DFT results

MS1 gives an ordered Hf0.5Ti0.5Ni(010) slab in P21/m, No. 11 (5.9 Å thick film) a density of electronic states g(E) within roughly 0.2 eV on either side of the Fermi level of 1.021 states/eV per atom.